DFT results

Interstitial Sc in diamond cubic Si (Fd-3m) (charge 0, spin 3/2, about Td symmetry, nucleus: Sc with 10 Si at 2.50 to 2.79 Å, part of the defect and with the most spin) was studied in r2SCAN on HSE06 geometries (remark: the ground state is unsure; sensitive to the k-mesh), where its net spin on the atom (in its Voronoi cell) equals 0.624 electrons.
Within DD-PBE0 on HSE06 geometries, the F$_{C}$–P$_{Si}$ pair in 4H-SiC (P6$_3$mc) (4H polytype, charge +1, spin 1/2, on the hexagonal site of Si and the quasi-cubic site of C, about C1 symmetry, nucleus: Si with 4 C at 1.88 to 1.89 Å, 2.94 Å from the atom with the most spin) is found to have a net spin on the atom (in its Voronoi cell) of 0.028 electrons.